{"formula": "a free-standing (101) film of 8 cation layers cut from tetragonal (P42/nmc) ZrO2", "case": "indexed on a 3.6 × 3.6 × 5.2 Å cell, with 4 H2O taken up on each face per 45 Å² cell", "xc": "one-shot HSE06 on r²SCAN+rVV10 orbitals and geometries", "remark": "this method missed its lab check; sensitive to the arrangement of H; the k-mesh can miss a band edge", "IE from the bulk valence band edge (two-face mean) [eV]": 6.59}
{"formula": "SiO2(101) (α-cristobalite, single SiOH: 4.9 nm⁻²)", "case": "O atom (in C4H10AlO4; bonded to C and Al; accepting an H bond from O) of the adsorbed product of the step O-AlMe(OiPr)* + O3 → O-Al(OiPr)(OOOMe)* (earlier: AlMe2(OiPr) monomer binds at O-H and loses Me as CH4), adsorbed at a surface density of 0.61 × 10¹⁴ per cm²", "xc": "PBEsol ΔSCF on r²SCAN+rVV10 geometries", "remark": "its lab check passed, but had no case like this; the product may have lower forms", "O 1s XPS peak position on a binding-energy scale zeroed at the adsorbate-free surface's vacuum level and calibrated with one measured line [eV]": 537.21, "O 1s binding energy shift relative to the substrate peak [eV]": -0.73}
{"formula": "CH2CHCHCH/C54-TiSi2(111) (Si-terminated)", "xc": "rev-vdW-DF2", "remark": "the surface itself rearranges", "d_min(C–Si), adsorbate C to surface Si [Å]": 1.89, "d_min(C–Ti), adsorbate C to surface Ti [Å]": 2.33, "longest C–H bond in the adsorbed species [Å]": 1.11, "d_max(C-C) within the adsorbate [Å]": 1.53}
{"formula": "PH3⁺ + Au⁻ ion-pair channel in gas-phase electron–Au(PH3) collisions", "xc": "r²SCAN-D4//ωB97X-D3(BJ)", "remark": "not checked against measurements", "thermochemical threshold at 0 K [eV]": 8.59}
{"formula": "Ru interstitial in a-Zr2Al2O7", "case": "charge state q = +2, arithmetic mean over cells", "xc": "r²SCAN+rVV10 on r²SCAN geometries", "remark": "not checked against measurements; a learned potential made the glass; a lower path may be missing", "barrier to diffuse 10 Å from its lowest-energy site [eV]": 3.57}
{"formula": "ZrO2:In,Ta (3.12 and 3.12 cat%, respectively) in the monoclinic P21/c phase", "case": "zero pressure, one Zr30InTaO64 SQS", "xc": "r²SCAN", "average low-frequency dielectric constant at constant strain": 20.2, "minimum principal value of the static relative permittivity tensor at fixed strain": 16.6, "intermediate principal value of the clamped static dielectric tensor": 21.2, "largest principal low-frequency dielectric constant, clamped (fixed strain)": 22.9}
{"formula": "(0001) surface of GaN with three quarters of the outermost gallium atoms bonded to NH2 and the remainder to NH3", "case": "band of the torsion of NH2 bonded to Ga (the 3rd highest in wavenumber of 4 such; 3 modes per cell), cell covering 1.0 square nanometres", "xc": "PBEsol", "remark": "the slab has an unscreened polarization field", "intensity-weighted centroid of the harmonic frequencies [cm^-1]": 446}
{"formula": "oxygen interstitial (O_i) in amorphous In-Ga oxide with In:Ga = 1:2", "case": "at a site where it rests at charge 0 as a peroxide ion, with O bonded to Ga at 1.95 Å, In at 2.31 Å, In at 2.54 Å, and O bonded to In at 2.19 Å, In at 2.22 Å, In at 2.49 Å", "xc": "DD-PBE0", "remark": "a learned potential made the glass; not checked against measurements, and a related check on crystals missed; one site in one model", "(0/-2) transition level below the conduction band [eV]": 1.85, "(0/-2) transition level above the valence band [eV]": 2.07}
{"formula": "the gas-phase dissociation IrI(CO) → Ir(CO) + I", "xc": "B2GP-PLYP-D3(BJ)//ωB97X-D3(BJ)", "remark": "not checked against measurements; a ground state's spin is unsure", "ΔE_diss(0 K) [eV]": 2.22}
{"formula": "MgO", "case": "Na substituting for Mg, q = -1, n_def = 1 × 10²⁰ cm⁻³, no scattering by free carriers", "xc": "PBEsol (partly with r²SCAN force constants) + T-matrix and Boltzmann transport", "remark": "the same calculation in r2SCAN missed its lab check on dopants that give free carriers", "mean inverse phonon lifetime at 2 THz from the defect mass difference alone [ns⁻¹]": 0.00029, "mean inverse phonon lifetime at 3 THz from the defect mass difference alone [ns⁻¹]": 0.0016, "mean inverse phonon lifetime at 4 THz from the defect mass difference alone [ns⁻¹]": 0.0056, "mean inverse phonon lifetime at 6 THz from the defect mass difference alone [ns⁻¹]": 0.040, "mean inverse phonon lifetime at 8 THz from the defect mass difference alone [ns⁻¹]": 0.44, "mean inverse phonon lifetime at 12 THz from the defect mass difference alone [ns⁻¹]": 0.44}
{"formula": "gas-phase reaction Si(NHMe)4 → SiH(NHMe)3 + HN=CH2", "xc": "transition-state theory on PBE0-D3(BJ)", "remark": "not checked against measurements", "log10 of the HPL rate constant k∞ in s⁻¹ at 200 °C": -23.0, "log10 of the HPL rate constant k∞ in s⁻¹ at 300 °C": -16.7, "log10 of the HPL rate constant k∞ in s⁻¹ at 400 °C": -12.3}
{"formula": "4H-CSi", "sg": "P6_3mc", "case": "Cd substituting for C, at the 2b Wyckoff position with 4 Si nearest neighbours, average distance 1.88 Å", "xc": "r²SCAN with HSE06 band edges", "remark": "such peaks were too low in GaN", "photoluminescence peak energy for radiative recombination of a conduction-band electron with the defect in charge state +2 [eV]": 1.37}
{"formula": "(100) germanium with a 2×1 dimer reconstruction and every dimer atom singly H-terminated", "case": "etch step (*Ge)2(*GeH)GeH + H2O(g) + H2O(g) → (*Ge)2(*GeH)Ge(OH) + H2(g) + H2O(g) (H2O replacing H, with a second H2O as the proton's relay), computational cell spanning 1.28 nm² in the surface plane", "xc": "r²SCAN+rVV10", "Ge-O distance at the transition state (a bond that the reaction forms) [Å]": 1.94, "O-H distance at the transition state (a bond that the reaction forms) [Å]": 1.12, "H-H distance at the transition state (a bond that the reaction forms) [Å]": 1.11, "O-H distance at the transition state (a bond that the reaction breaks, shorter of two) [Å]": 1.15, "O-H distance at the transition state (a bond that the reaction breaks, longer of two) [Å]": 1.31, "germanium–hydrogen separation in the transition state for the bond that breaks [Å]": 1.82}
{"formula": "an isolated pair of neutral Ge and Ir atoms", "case": "lowest electronic state found, relative to the separate atoms", "xc": "scalar-relativistic MP2", "remark": "not checked against measurements; lacks spin-orbit coupling, which matters here", "pair potential V(r) at r = 1 Å [eV]": 188.3, "pair potential V(r) at r = 1.1 Å [eV]": 116.9, "pair potential V(r) at r = 1.2 Å [eV]": 71.26, "pair potential V(r) at r = 1.3 Å [eV]": 42.60, "pair potential V(r) at r = 1.4 Å [eV]": 24.35, "pair potential V(r) at r = 1.5 Å [eV]": 12.69}
{"formula": "reaction H2O + Si(OH)3(OSiF(OH)2) → SiF(OH)3 + Si(OH)4 in aqueous solution", "case": "pure water as a continuum only, non-dissociated solutes at 1 mol/L", "xc": "r²SCAN-D4/SMD//B3LYP-D4", "remark": "checked against only a few measurements", "G(products) − G(reactants) at 25 °C [kJ mol⁻¹]": 1.5}
{"formula": "P42/nmc-phase Hf0.5Zr0.5O2 whose cation sites are 6.25% Ga and whose O sites are 1.56% vacant, the vacancies compensating the dopant", "case": "in-plane cell vectors of the polar phase's (001) plane scaled by -1% biaxial strain, own orientation of lowest energy, one special quasi-random Hf15Zr15Ga2O63 cell", "xc": "PBEsol", "remark": "not checked against measurements", "pseudocubic short-axis length [Å]": 4.973, "intermediate axis length of the pseudocubic unit cell [Å]": 5.068, "long-axis lattice parameter of the pseudocubic cell [Å]": 5.183}
{"formula": "isolated neutral He–V atom pair", "case": "energies in the center-of-mass system, collision at zero impact parameter, lowest state found", "xc": "scalar-relativistic LDA", "remark": "not checked against measurements", "distance of closest approach r0 at E = 1000 eV [Å]": 0.2128, "distance of closest approach r0 at E = 3000 eV [Å]": 0.1107}
{"formula": "TiN/Zn0.67Mg0.33O/TiN stack in short circuit ((0001)-oriented wurtzite film, Ti-terminated (111) electrodes)", "case": "thickness: 8 cation planes, alloy ordering: zigzag chains of the minority cation, electrodes: B1 TiN strained to the film, domain state: single", "xc": "r²SCAN+rVV10", "remark": "not checked against measurements", "algebraically smaller principal strain of the electrode made commensurate with the film (compression negative) [%]": -6.1, "first principal strain ε1 of the electrode lattice-matched to the film (tension positive) [%]": -6.1}
{"formula": "the gas-phase dissociative ionization e⁻ + MoO2(NEtMe) → MoO(NEtMe)⁺ + O + 2 e⁻", "xc": "B2GP-PLYP-D3(BJ)//ωB97X-D3(BJ)", "remark": "not checked against measurements", "thermochemical threshold at 0 K [eV]": 13.85}
{"formula": "amorphous phase of In-Ga-Zn-O with 4:1:1 cation stoichiometry", "case": "In atom (neighbours O at 2.03, 2.06, 2.11, 2.18 and 2.28 Å; nearest metal Ga at 3.30 Å; 2.76 Å from the defect) at interstitial H (charge +1; as a hydroxyl; nearest metals In at 2.7 Å, Ga at 2.7 Å, In at 2.7 Å, In at 2.8 Å and In at 2.9 Å)", "xc": "HSE06 on r²SCAN geometries", "remark": "such values missed their lab check, which had only other elements; a learned potential made the glass", "quadrupole coupling constant C_Q of ¹¹⁵In [MHz]": 218, "EFG asymmetry parameter η": 0.70}
{"formula": "reaction between H2O2 and Sc(OH)2(OSc(OH)2(H2O))(H2O) in water yielding Sc(OH)2(OOH)(H2O) and Sc(OH)3(H2O)", "case": "pure water as a continuum only, non-dissociated solutes at 1 mol/L", "xc": "LC-ωPBE-D3(BJ)/SMD//B3LYP-D4", "remark": "checked against only a few measurements", "G(products) − G(reactants) at 25 °C [kJ mol⁻¹]": 30.0}
{"formula": "the gas-phase dissociative electron attachment e⁻ + TiCl(OH)2 → Ti(OH)2 + Cl⁻", "xc": "PBE0-D3(BJ)//ωB97X-D3(BJ)", "remark": "not checked against measurements", "thermochemical threshold at 0 K [eV]": 1.30}
{"formula": "chlorine interstitial (Cl_i) in amorphous In-Zn oxide with In:Zn = 2:1", "case": "at a site where it rests at charge -1 as a chloride ion, with Cl bonded to Zn at 2.41 Å, Zn at 2.56 Å, In at 2.70 Å, In at 2.72 Å, In at 2.97 Å, Fermi level at the conduction band minimum, against ½Cl2", "xc": "HSE06", "remark": "a learned potential made the glass; not checked against measurements; one site in one model", "formation energy in charge state -1 [eV]": -0.12}
{"formula": "Cu in place of one Mo atom 1.1 Å below the Si-terminated tetragonal MoSi2(112) surface", "xc": "RPBE on rescaled rev-vdW-DF2 geometries", "remark": "the same calculation in rev-vdW-DF2 missed its lab check on pure metals; metastable, as a structure with a displaced host atom lies lower", "substitutional formation energy E_form (Cu supplied by solid copper, Mo removed to solid molybdenum) [eV]": 2.34, "segregation energy ΔE_seg referenced to a like site 5.0 Å beneath the surface (negative values favour this site) [eV]": -0.49}
{"formula": "B3-type AlN with cation-site occupancies of 4.17% Ca and 2.08% V", "case": "zero pressure, one Al45Ca2VN48 SQS", "xc": "r²SCAN+rVV10", "Al effective coordination number": 4.0, "mean bond length at Al sites [Å]": 1.894, "V effective coordination number": 4.0, "mean bond length at V sites [Å]": 1.823, "Ca effective coordination number": 4.0, "mean bond length at Ca sites [Å]": 2.206}
{"formula": "Al(C2H5)2Br(ads) → Al(C2H5)Br(ads) + C2H5(ads) on Al3Ta(110) with Al termination", "xc": "rev-vdW-DF2", "remark": "this method missed its lab check; no saddle was found on the path; the top lies below the separated reactants or products", "peak energy of the proposed reaction pathway with respect to the adsorbed reactant [eV]": 0.04, "apparent activation energy along the proposed path, relative to the reactant in the gas phase [eV]": -1.70}
{"formula": "isolated neutral K–Ir atom pair", "case": "energies in the center-of-mass system, collision at zero impact parameter, lowest state found", "xc": "scalar-relativistic PBE0", "remark": "not checked against measurements; lacks spin-orbit coupling, which matters here", "distance of closest approach r0 at E = 1 eV [Å]": 1.900, "distance of closest approach r0 at E = 3 eV [Å]": 1.750, "distance of closest approach r0 at E = 10 eV [Å]": 1.540, "distance of closest approach r0 at E = 30 eV [Å]": 1.327, "distance of closest approach r0 at E = 100 eV [Å]": 1.071}
{"formula": "gaseous C2F3I", "case": "name: trifluoroiodoethylene", "xc": "ωB97X-D3(BJ)", "minimum Hirshfeld charge on a single F atom [e]": -0.06, "maximum Hirshfeld atomic charge q_max(F) [e]": -0.04, "minimum Hirshfeld charge on a single C atom [e]": -0.05, "maximum Hirshfeld atomic charge q_max(C) [e]": 0.11, "Hirshfeld charge on I [e]": 0.08}
{"formula": "gas-phase conversion of BCl3 to BCl2SiCl3 via silylation by Si2Cl6 with release of SiCl4", "xc": "PW6B95-D3(BJ)//ωB97X-D3(BJ)", "remark": "not checked against measurements", "enthalpy barrier at 298 K with respect to the free reactants on the singlet potential energy surface [kJ mol⁻¹]": 218.6}
{"formula": "isolated neutral Xe–Ba atom pair", "case": "best candidate found for the electronic ground state", "xc": "scalar-relativistic r²SCAN", "splitting between the two lowest-energy electron configurations found (R = 1.3 Å) [eV]": 0.10, "splitting between the two lowest-energy electron configurations found (R = 1.4 Å) [eV]": 0.28, "splitting between the two lowest-energy electron configurations found (R = 1.5 Å) [eV]": 0.61, "splitting between the two lowest-energy electron configurations found (R = 1.6 Å) [eV]": 0.66, "splitting between the two lowest-energy electron configurations found (R = 1.8 Å) [eV]": 0.09, "splitting between the two lowest-energy electron configurations found (R = 2 Å) [eV]": 0.39}
{"formula": "Si(111):H (1 H per top Si)", "case": "etch step (*Si)3Si• + Br2(g) → (*Si)3SiBr + Br(g) (the dangling bond taking Br from Br2), computational cell spanning 1.15 nm² in the surface plane", "xc": "HSE06-D3(BJ)//r²SCAN+rVV10", "remark": "not checked against measurements; its electronic state is in doubt; without the halogen atom's spin-orbit coupling", "adsorbed product complex energy with respect to the isolated reactants [eV]": -1.99}
{"formula": "polar orthorhombic HfO2", "sg": "Pca2_1", "case": "N substituting for O, charge 0, spin 1/2, on the O site with 3 Hf at a mean 2.10 Å, about C1 symmetry, nucleus: Hf with 6 O at 2.04 to 2.27 Å and 1 N at 2.18 Å, 2.18 Å from the atom with the most spin", "xc": "DD-PBE0 on HSE06 geometries", "remark": "the electron may be partly the host's own", "integrated spin magnetization in the atom's Voronoi volume [electrons]": -0.005}